{"compound": "CuGe2Hf", "space_group": "P4/nmm", "method": "vdW-DF-cx", "density of states within about 0.2 eV of the Fermi energy [states/eV per atom]": 0.383}
{"compound": "Ga2IrLa5", "space_group": "Pbam", "system": "(010) facet, 12.1 Å film", "method": "HSE", "density of states within about 0.2 eV of the Fermi energy [states/eV per atom]": 0.757}
{"compound": "FeW3", "space_group": "Fm-3m", "system": "(110) facet, 8.7 Å film", "method": "GGA-PBEsol", "density of states within about 0.2 eV of the Fermi energy [states/eV per atom]": 1.023, "spin polarisation near the Fermi level [%]": 0.42, "maximum site-projected spin moment [μ_B]": 2.095}
{"compound": "Ru3ScTi2", "space_group": "P4/mmm", "method": "GGA-PBEsol", "density of states within about 0.2 eV of the Fermi energy [states/eV per atom]": 0.356, "shear modulus (VRH average) [GPa]": 96.40, "Hill Young's modulus E_H [GPa]": 249.7, "single-crystal elastic constant C11 [GPa]": 392.1, "single-crystal elastic constant C12 [GPa]": 114.5, "single-crystal elastic constant C13 [GPa]": 113.0}
{"compound": "Ta2Co", "space_group": "I4/mcm", "system": "(100) surface, 12.1 Å film", "method": "HSE", "density of states within about 0.2 eV of the Fermi energy [states/eV per atom]": 0.671}
{"compound": "Sn7Y3", "space_group": "Cmmm", "system": "(010) facet, 13.1 Å film", "method": "DFT-LDA", "density of states within about 0.2 eV of the Fermi energy [states/eV per atom]": 0.647}
{"compound": "Mg3RhCu2", "system": "(110) film, about 9 Å thick, with Zn for the outermost Mg", "method": "HSE", "remark": "doubtful", "density of states within about 0.2 eV of the Fermi energy [states/eV per atom]": 0.364}
{"compound": "CuRuZn2", "space_group": "Fm-3m", "system": "(110) facet, 8.3 Å film", "method": "r²SCAN", "remark": "doubtful: the average over energy may be far from the value at the Fermi level itself, and can even change the other way", "density of states within about 0.2 eV of the Fermi energy [states/eV per atom]": 0.474}
{"compound": "LiCeSn2", "space_group": "Cmcm", "method": "PBEsol+SOC", "density of states within about 0.2 eV of the Fermi energy [states/eV per atom]": 2.436, "maximum site-projected spin moment [μ_B]": 0.778, "magnitude of the largest atomic orbital magnetic moment [μ_B]": 0.884}
{"compound": "NTi3", "space_group": "R-3c", "system": "(10-10) facet, 5.9 Å film", "method": "r²SCAN", "density of states within about 0.2 eV of the Fermi energy [states/eV per atom]": 1.018}
{"compound": "CoCu2Ni", "space_group": "R3m", "method": "DFT-LDA", "density of states within about 0.2 eV of the Fermi energy [states/eV per atom]": 0.917, "Fermi velocity averaged over the Fermi surface [10⁵ m/s]": 3.224, "spin polarisation near the Fermi level [%]": -61.30, "maximum site-projected spin moment [μ_B]": 1.514}
{"compound": "Co6Nb6Ta", "space_group": "R-3m", "system": "(10-11) facet, 8.4 Å film", "method": "r²SCAN", "density of states within about 0.2 eV of the Fermi energy [states/eV per atom]": 1.255}
{"compound": "Al6NiTi", "space_group": "C2/m", "system": "(010) facet, 3.9 Å film", "method": "r²SCAN", "density of states within about 0.2 eV of the Fermi energy [states/eV per atom]": 0.509, "spin polarisation near the Fermi level [%]": 2.68, "maximum site-projected spin moment [μ_B]": 1.196}
{"compound": "La2AgSi", "space_group": "P21/m", "system": "(010) surface, 6.6 Å film", "method": "r²SCAN+rVV10", "density of states within about 0.2 eV of the Fermi energy [states/eV per atom]": 1.020}
{"compound": "HfO4V", "system": "slab cut parallel to the (001) plane, about 10 Å thick ({110} on the underlying tetragonal axes), with Se for the outermost O", "method": "mBEEF", "remark": "doubtful", "density of states within about 0.2 eV of the Fermi energy [states/eV per atom]": 0.112, "spin polarisation near the Fermi level [%]": 74.89}
{"compound": "AlLa6Sb2", "system": "slab cut parallel to the (10-10) plane, about 7 Å thick (on the ordered crystal's own axes), with Y for the outermost La", "method": "EV93", "density of states within about 0.2 eV of the Fermi energy [states/eV per atom]": 1.803}
{"compound": "MnNi5", "system": "slab cut parallel to the (10-10) plane, about 7 Å thick ({11-20} on the underlying hexagonal axes), with Co for the outermost Ni", "method": "HSE", "density of states within about 0.2 eV of the Fermi energy [states/eV per atom]": 0.275, "spin polarisation near the Fermi level [%]": -24.85, "maximum site-projected spin moment [μ_B]": 3.818}
{"compound": "Pd2AgSn2", "space_group": "P-3m1", "system": "(10-10) surface, 11.8 Å film", "method": "GGA-PBEsol", "density of states within about 0.2 eV of the Fermi energy [states/eV per atom]": 0.403}
{"compound": "AlZn4", "system": "slab cut parallel to the (10-11) plane, about 10 Å thick ({733} on the underlying cubic axes), with Cd for the outermost Zn", "method": "BEEF-vdW", "density of states within about 0.2 eV of the Fermi energy [states/eV per atom]": 0.279}
{"compound": "Al3Co2Ni", "space_group": "P4/mmm", "system": "(110) facet, 8.0 Å film", "method": "GGA-PBEsol", "density of states within about 0.2 eV of the Fermi energy [states/eV per atom]": 0.643}
{"compound": "AlMo2", "space_group": "P-3m1", "system": "(10-11) facet, 11.0 Å film", "method": "HSE12s", "density of states within about 0.2 eV of the Fermi energy [states/eV per atom]": 0.422}
{"compound": "FrGaP", "space_group": "Immm", "method": "r²SCAN", "density of states within about 0.2 eV of the Fermi energy [states/eV per atom]": 0.215}
{"compound": "GaNiV4", "space_group": "Cmmm", "system": "(100) facet, 9.8 Å film", "method": "r²SCAN", "density of states within about 0.2 eV of the Fermi energy [states/eV per atom]": 0.979}
{"compound": "MgSc2Fe", "space_group": "P4/mmm", "system": "(110) surface, 11.0 Å film", "method": "r²SCAN", "density of states within about 0.2 eV of the Fermi energy [states/eV per atom]": 0.929}
{"compound": "Ru3Sc2Si3Ti", "space_group": "Amm2", "system": "(010) facet, 17.4 Å film", "method": "vdW-DF3-opt2", "density of states within about 0.2 eV of the Fermi energy [states/eV per atom]": 0.548}
{"compound": "NiSe", "system": "(0001) film, about 8 Å thick", "method": "DFT-LDA", "density of states within about 0.2 eV of the Fermi energy [states/eV per atom]": 0.815}
{"compound": "LaNiCuGa", "space_group": "R3m", "method": "MS-B86bl", "density of states within about 0.2 eV of the Fermi energy [states/eV per atom]": 0.694, "Fermi velocity averaged over the Fermi surface [10⁵ m/s]": 3.936}
{"compound": "Ge2LaMgRh", "space_group": "I-4m2", "method": "r²SCAN", "density of states within about 0.2 eV of the Fermi energy [states/eV per atom]": 0.393}
{"compound": "ordered Hf0.5Zr0.5N", "space_group": "C2/m", "system": "(010) facet, 6.3 Å film", "method": "WC", "density of states within about 0.2 eV of the Fermi energy [states/eV per atom]": 0.601}
{"compound": "LaMgNi2Si2", "space_group": "P-3m1", "system": "(11-20) facet, 4.1 Å film", "method": "GGA-PBEsol", "density of states within about 0.2 eV of the Fermi energy [states/eV per atom]": 0.836}
{"compound": "CHfN2Nb2", "space_group": "I4mm", "system": "(110) facet, 6.7 Å film", "method": "GGA-PBEsol", "density of states within about 0.2 eV of the Fermi energy [states/eV per atom]": 0.386}
{"compound": "Ru2V5", "space_group": "C2/m", "system": "(100) facet, 9.3 Å film", "method": "HSE", "density of states within about 0.2 eV of the Fermi energy [states/eV per atom]": 0.631}